First-principles data

C2H2 adsorbed on the (0001) face of β-Si3N4 carrying 6.0 × 10¹⁴ cm⁻² NH2 and 6.0 × 10¹⁴ cm⁻² NH, adsorbed without dissociation, 0.67/nm² / r2SCAN+rVV10 / minimum nonbonded H(ads)···N(surf) distance 2.49 Å / largest change in d(C–H) from the free to the adsorbed molecule 0.006 Å / largest change in C-C bond length on adsorption 0.002 Å
gas-phase reaction Ti(MeCp)Cl3 → Ti(MeCp)Cl2 + Cl / a collision-limit estimate on CCSD(T)//PBE0-D3(BJ) (remark: not checked against measurements) / upper-bound log10 k(p→∞) at 200 °C, with k in s⁻¹ -21.9 / upper-bound log10 k(p→∞) at 300 °C, with k in s⁻¹ -15.0 / upper-bound log10 k(p→∞) at 400 °C, with k in s⁻¹ -10.2
wurtzite AlN with Mg on 25% of the cation sites and Ta on 12.5% of the cation sites, stress-free, one quasi-random Al30Mg12Ta6N48 cell / r2SCAN+rVV10 (remark: not checked against measurements) / cell length a 3.218 Å / cell parameter c 5.051 Å
zinc-blende SiGe, iron-on-silicon substitution (FeSi), ordered alloy, total magnetic moment 4 μB for q = 0 and 5 μB for q = -1 / DD-r2SCAN (remark: the spin is unsure; such values missed their lab check) / emission FWHM at 0 K for electron capture in charge state 0 0.07 eV / emission linewidth at 0 K for hole capture by the -1 charge state 0.05 eV
CO_ad → Cad + O_ad on Co/Si-terminated CoSi(100) / rev-vdW-DF2 (remark: not checked against measurements; the surface itself rearranges) / ΔE of reaction with adsorbates at infinite separation 1.45 eV
SiO2(101) (α-cristobalite, single SiOH: 4.9 nm⁻²), C atom (in a molecule with no bond to the surface; bonded to H, C and N; one of 2 alike) of intact adsorbed imidazole, at a coverage of 0.61/nm² / PBEsol ΔSCF on r2SCAN+rVV10 geometries (remark: not checked against measurements) / core-level C 1s binding-energy shift (relative to C bonded to H, C and N in gaseous imidazole, 1.37 and 1.37 Å from its heavy neighbours) -0.10 eV
the gas-phase reaction Ga(iPr-fmd)3 → Ga(iPr-fmd)2 + iPr-fmd, iPr-fmd: N,N'-diisopropylformamidinato / a collision-limit estimate on ωB97M(2)//PBE0-D3(BJ) (remark: not checked against measurements) / upper-bound log10 k(p→∞) at 200 °C, with k in s⁻¹ -18.3 / upper-bound log10 k(p→∞) at 300 °C, with k in s⁻¹ -11.2 / upper-bound log10 k(p→∞) at 400 °C, with k in s⁻¹ -6.2
one added water molecule (whole or as two hydroxyls) in amorphous InGaZnO4 (cooled at 270 K/ps), at a site beside a void where it rests at charge 0 as two hydroxyls, with O bonded to Ga at 1.88 Å, In at 2.14 Å, and O bonded to Ga at 1.90 Å, In at 2.24 Å, Fermi level at the conduction band minimum, against water vapour / r2SCAN (remark: a learned potential made the glass; not checked against measurements, and a related check on crystals missed; without dispersion; one site in one model; includes a lasting rearrangement of the glass) / formation energy in charge state 0 -1.48 eV
bare Ir(111), ordered monolayer of the thiol C4H10S (R-SH → RS* + ½ H2, R = butyl) / rev-vdW-DF2 (remark: this kind of calculation missed its lab check) / grafting density σ with minimum energy per molecule (σ = 3.93, 4.49 or 5.24) 3.93 molecules/nm²
hydrogenated amorphous SiCN with 39 atomic percent hydrogen (simulated as Si36N22C28H54), reaction Si-H + NH3 → Si-NH2 + H2 of one molecule with one Si-H bond, lowest obtained in a survey of bonds of the same type / rev-vdW-DF2 on r2SCAN+rVV10 geometries (remark: the same calculation in r2SCAN+rVV10 missed its lab check on reaction energies; the glass is a bond-switching model) / reaction energy ΔE (from the isolated molecule and bare glass, byproduct released as gas, negative if favorable) -0.66 eV
amorphous WO3 with 4.1 × 10¹⁴ OH/cm² (model of W native oxide), reaction MoO2(acac)2 → MoO2(acac)* + acac* (MoO2(acac)2 = bis(acetylacetonato)dioxomolybdenum), 1.46 nm² supercell, gas pressure 10 Pa / transition-state theory on HSE06-D3(BJ)//r2SCAN+rVV10 (remark: r2SCAN+rVV10 missed its lab check on sticking probabilities; from a constrained structure, not a true saddle; one patch of a glass that a learned potential made; with estimated vibrations) / Arrhenius activation energy at 250 °C, relative to the adsorbed state 2.04 eV / log10 of the first-order rate constant for reaction of the adsorbed species, in s⁻¹, at 250 °C -8.6 / log10 of the back-reaction rate constant in s⁻¹ at 250 °C -9.6 / log10 of the probability of reaction per gas-surface collision at 250 °C -14.7
H-elimination step cyclo[C(CHCH3)CHCHCHCHCH]* → cyclo[C(CHCH2)CHCHCHCHCH]* + H* on an Mo(110) slab / harmonic transition-state theory on r2SCAN+rVV10//rev-vdW-DF2 (remark: the same calculation in rev-vdW-DF2 missed its lab check on barriers) / log10(k1/s⁻¹), forward step, T = 200 °C 10.3 / log10(k1/s⁻¹), forward step, T = 300 °C 10.8 / log10(k1/s⁻¹), forward step, T = 400 °C 11.1 / log10 kb (s⁻¹ per site, unit coverages) at 300 °C 3.5
zinc-blende InAs, tin-on-indium substitution (SnIn) / r2SCAN+rVV10 with HSE06 band edges + a hydrogenic model with r2SCAN's band mass (remark: spin-orbit coupling matters here, and is left out; this method missed its lab check) / donor level (+/0) above Ev 0.42 eV / donor level (+/0) below Ec 0.00 eV
amorphous In-Ga-Zn-O (In:Ga:Zn = 1:4:1), Ga atom (bonded to 4 O; 2.81 Å from the defect) at an O vacancy holding two H (charge +2; as one H on metal and a hydroxyl; the missing O was bonded to 3 Ga; nearest metals Ga at 1.8 Å, Ga at 2.4 Å, Ga at 2.8 Å, Ga at 2.9 Å and Ga at 3.1 Å) / LAK on r2SCAN geometries (remark: such values missed their lab check; a learned potential made the glass) / ⁷¹Ga quadrupole coupling constant (C_Q) 19.0 MHz
BaCuP (P63/mmc, no. 194), relaxed using the r2SCAN functional / PBEsol + Boltzmann transport with a constant mean free path (remark: not checked against measurements) / transverse orbital magnetoresistance Δρ/ρ at Bλ = 100 T nm (averaged over three axes) 1.4 % / transverse orbital magnetoresistance Δρ/ρ at Bλ = 1000 T nm (averaged over three axes) 67 % / three-axis-averaged longitudinal orbital magnetoresistance at Bλ = 100 T·nm 0.064 % / three-axis-averaged longitudinal orbital magnetoresistance at Bλ = 1000 T·nm 1.5 %
gas-phase dissociative attachment (e + GeCl2(OH)2 → OH + GeCl2(OH)⁻) / r2SCAN-D4//ωB97X-D3(BJ) (remark: not checked against measurements) / thermodynamic threshold energy at 0 K 0.67 eV
RuCl2(CO)2* → RuCl2(CO)* + CO* on Ru(0001) precovered with 9.8 O atoms/nm², in-plane cell area 1.02 nm² / rev-vdW-DF2 (remark: the barrier may be too high, as the path starts above the reactants' lowest state) / dTS(Ru-C), breaking bond 2.99 Å / rigid-slab imaginary frequency at the first-order saddle point, given as a positive number 55 cm-1 / Q_ads^TS (Bader, net) -0.19 e / ZPE correction to Ea,fwd -0.04 eV
4H-SiC, boron–fluorine defect pair (BC–FC), 4H polytype, charge +2, Cs symmetry, local vibrational mode: the 2nd highest of 2, in a phonon gap / PBEsol at r2SCAN's lattice (remark: its lab check passed, but had no case like this) / vibrational frequency in the harmonic approximation 707 cm-1
aqueous cleavage of the Ga-O bond of Ga(OH)2(H2O)-OSi(OH)3 (a cluster model of a silicate of Ga) by water, hydrolysis in pure H₂O, 3 explicit waters in addition to the reactants / LC-ωPBE-D3(BJ)/SMD//B3LYP-D4 (remark: this method missed its lab check; rough, as its top isn't a saddle; the metal has fewer neighbors than in many solids, so may react far more easily than its film; the metal may hold too few waters; ωB97M-V's barriers on metals are below measured ones; forms with a further bridge, which can be much lower, were left out) / effective activation Gibbs energy at 25 °C (maximum rise above the lowest preceding minimum, reactants included) 33.0 kJ/mol / log10 of the Eyring rate constant per bond (s⁻¹) in pure water at 25 °C 7.0
zinc-blende AlP (F-43m), Sb on Al's site / r2SCAN / Bader charge of the Sb atom in charge state +2 0.86 e / Bader charge of the Sb atom in charge state +1 0.79 e / Bader charge of the Sb atom in charge state 0 0.75 e
amorphous HfO2 with 6.7 OH per nm², carrying the product of O-H* + RuO4 → O-RuO3(OH)*, reaction RuO3(OH)* + H2 → RuHO2(OH)2*, 1.19 nm² supercell, gas pressure 10 Pa / transition-state theory on r2SCAN+rVV10 (remark: not checked against measurements; its electronic state is in doubt; one patch of a glass that a learned potential made; other bonds change too; the product can fall back, so it assumes a further step that takes 1 s; with estimated vibrations) / log10(net TOF / s⁻¹) at 150 °C, without competing reactions -17.4 / log10(net TOF / s⁻¹) at 250 °C, without competing reactions -13.5 / log10(net TOF / s⁻¹) at 350 °C, without competing reactions -10.9 / log10(net TOF / s⁻¹) at 450 °C, without competing reactions -10.0
the gas-phase dissociation c-C4HF7 → C4HF6 (SMILES F[C]1C(F)C(F)(F)C1(F)F) + F, parent molecule: heptafluorocyclobutane / PBE0-D3(BJ)//ωB97X-D3(BJ) (remark: not checked against measurements) / bond dissociation energy at 0 K 4.73 eV
the reaction WO2Cl2(g) + 5 SiH2I2(g) → WSi2(s) + SiCl2(g) + 2 SiO(g) + 10 HI(g) / ωB97M-V with measured sublimation enthalpies and rev-vdW-DF2's formation energy of the solid (remark: this method missed its lab check) / enthalpy of reaction at 298 K 7.25 eV
Si(001)-(2×1), bare except at the reaction site, reaction CH2* → CH* + H* (decomposition of an adsorbed fragment; the group's H moves to a surface Si atom that is bonded to its site) bridging neighbouring atoms of two dimers in one row (Si and Si), A = 2.36 nm² per surface cell / RPBE//r2SCAN+rVV10 (remark: not checked against measurements) / reaction energy for forming the product at the most favourable site found -0.08 eV